DFT results

Calculations on a 5-layer stack of MoS2 in AbA BcB CaC BcB AbA stacking (stacking order: bottom → top, anions: uppercase) with LDA (remark: not checked against measurements) yield a lattice constant a (taken from the isolated layer and kept fixed) of 3.120 angstrom, a potential step ΔV (upper minus lower vacuum) of 0.0 mV and a 2D polarization Pz (+z upward, normal to the layers) of 0.000 pC/m.
Calculations on a 5-layer stack of WS2 in AbA BaB AcA CaC AcA stacking (stacking order: bottom → top, anions: uppercase) with r2SCAN+rVV10 yield a lattice constant a (taken from the isolated layer and kept fixed) of 3.173 angstrom.
Calculations on a parallel bilayer of BN sliding from Ab Bc to Ab Ca stacking (under a vertical pressure of 4 GPa, sites lettered from the bottom, anions in capitals) with LDA (remark: not checked against measurements) yield a lattice constant a (taken from the isolated layer and kept fixed) of 2.489 angstrom, a change in the electrostatic potential rise from the vacuum below to the vacuum above of -552.6 mV, a switchable P_2D (half the absolute change in vertical dipole per area) of 2.447 pC/m, a sliding energy barrier of 10.18 meV per unit cell, an area-normalised energy barrier to interlayer sliding of 1.896 meV Å⁻² and a theoretical shear strength for interlayer slip of 656 MPa.